Simulation summary

With optPBE-vdW, we obtain for MgCuAgSiSe4 (No. 82) a ΔEf of -0.52 eV per atom.

Calculations on Sc2SbPO6 (No. 160) with SevenNet-0 (machine-learned potential) yield a lowest zone-center optical phonon frequency (negative if imaginary) of 67.19 cm-1.

With LAK, we obtain for indium arsenide (No. 63) a density of states within about 0.4 eV of the Fermi energy of 0.343 states/eV per atom.

Calculations on PtFe3 (No. 123) with RPA@PBEsol (remark: doubtful: it includes the strain energy of another functional's geometry) yield an energy relative to the P2/m phase of -8.76 meV atom⁻¹.

Experimentally, SnO2 (P42/mnm) has a density of 6.95 g/cm³ (298 K). Calculations on tin dioxide (No. 227) with HSE yield a lattice constant a of 8.931 angstrom, a D_calc of 5.621 g/cm^3, an average nearest-neighbor distance of 2.091 angstrom and a min. NN distance for Sn of 2.091 angstrom.

With HSE06+D3(BJ), we obtain for NbPt3S3Se5 (P3m1) (+1.5% uniaxial strain along [0001]) a density of states within about 0.4 eV of the Fermi energy of 0.230 states/eV per atom.

Calculations on Pt2TiS5Se (No. 8) with HSE06+D3(BJ) yield a calculated smallest valence-to-conduction band gap at the same k-point of 1.371 eV.

With HSE06+D3, we obtain for CdI2-type ytterbium(II) iodide a volume of 41.2 Å^3/atom.

Calculations on ZrSi4C3Ge2 (No. 44) with r2SCAN+rVV10 yield a ΔEf of 0.07 eV per atom.

With HSE, we obtain for Pb2Mg6Se4Te3S (Fmm2) (-2% biaxial strain in the (001) plane) a volume of 30.8 Å^3/atom.

Calculations on Sn2In3Co4Sb (No. 156) with PBEsol+DMFT yield a largest paramagnetic-state d-shell local moment at long times of 0.338 μB, a maximum instantaneous local moment of a d shell of 1.418 μB and a mass enhancement factor of 1.534.

With HSE, we obtain for ZnCdMg2S4 (No. 156) (ordered, space group P3m1, 30% unlike pairs) an energy measured from that of the P3m1 ordering with an unlike-pair fraction of 20% of 0.912 meV atom⁻¹.

With TASK, we obtain for Cd4S3Se (No. 6) (+1.5% shear deformation between [100] and [001]) a calculated E_gap of 2.39 eV.

Calculations on Au2Pt9Mn (No. 123) ((100) in-plane biaxial strain of -1.5%) with GGA-PBEsol yield a density of states within about 0.4 eV of the Fermi energy of 0.969 states/eV per atom, a spin polarization near the Fermi level of 8.45 %, a max. atomic spin moment ms of 3.633 μB, an E_strain of 5.666 meV atom⁻¹ and an avg. in-plane stress (+ = tension) of -4.121 GPa.

Calculations on TiIn3C3 (P63/mmc) (on the lattice of ScIn3C3) with HSE yield a max. atomic spin moment ms of 0.805 μB.

Calculations on nitrogen (No. 167) (pressurized to 1 GPa) with optPBE-vdW (remark: doubtful: the pseudopotential, basis or grid may have caused an error) yield a volume of 17.7 Å^3/atom.

Calculations on PdZrSi (No. 186) with GGA-PBEsol yield a density of states within about 0.2 eV of the Fermi energy of 0.280 states/eV per atom, a Hill-averaged shear modulus GH of 74.89 GPa, a polycrystalline Young's modulus (Hill) of 194.5 GPa, an energy relative to the Pnma phase of 144.6 meV atom⁻¹, a polycrystalline Poisson's ratio ν (Hill average) of 0.299 and an aggregate compressional wave velocity VP of 5.900 km/s.

Calculations on Co2CrS4 (I-42m) with DFT-LDA yield a net magnetization of 0.05 μB/atom.

With HSE, we obtain for Al2Cu3Nb (No. 194) a calculated E_gap of 0.00 eV.

Calculations on GeBr3 (R-3) with HSE06+D3 yield a calculated smallest valence-to-conduction band gap at the same k-point of 3.932 eV.

With GGA-PBEsol, we obtain for In6P3AsSb2 (No. 156) a volume of 28.8 Å^3/atom.

Calculations on Ga4In3P3Sb4 (No. 160) (under uniaxial strain of +0.75% in the [0001] direction) with BEEF-vdW yield a volume of 29.2 Å^3/atom.

With TM, we obtain for IrFe3 (No. 71) a net magnetization of 2.25 μB/atom.

With PBEsol+D3(BJ), we obtain for indium monosulfide (No. 194) (pressurized to 8 GPa) a directionally averaged hole effective mass (harmonic mean) of 0.288 mₑ.

Calculations on SnCuNiPd (No. 47) with r²SCAN yield a lattice constant a of 3.764 angstrom, a b lattice parameter of 3.777 angstrom, a lattice constant c of 3.989 angstrom, a D_calc of 10.17 g/cm^3, an average nearest-neighbor distance of 2.666 angstrom and a shortest Cu nearest-neighbour distance of 2.666 angstrom.

With r²SCAN, we obtain for double perovskite TaLa2NaO6 ((100) in-plane biaxial strain of +2.4%) (remark: doubtful) a directionally averaged hole effective mass (harmonic mean) of 3.130 mₑ.

With DFT-LDA, we obtain for RhHgF6 (No. 148) (remark: doubtful: the smearing may have much effect on the result) a net magnetization of 0.11 μB/atom.

Calculations on Ru3Ti3Si2Ge (No. 174) with GGA-PBEsol yield a density of states within about 0.2 eV of the Fermi energy of 0.669 states/eV per atom.

Calculations on Ga4Fe2Sc (No. 139) (pressurized to 4 GPa) with MS1 yield a density of states within about 0.2 eV of the Fermi energy of 0.362 states/eV per atom, a spin polarization near the Fermi level of -3.45 % and a max. atomic spin moment ms of 1.857 μB.

Calculations on ZnNiFeTi (No. 216) (at the lattice parameters of TiFeNiAl) with mBEEF yield a density of states within about 0.2 eV of the Fermi energy of 0.320 states/eV per atom, a ⟨vF⟩ of 2.756 10⁵ m/s and a max. atomic spin moment ms of 0.768 μB.

With r²SCAN, we obtain for Co7Mo (No. 187) (remark: doubtful) a ΔEf of 0.14 eV per atom.

Calculations on CoCu2 (P-3m1) (-3% biaxial strain in the (0001) plane) with r²SCAN yield a net magnetization of 0.58 μB/atom.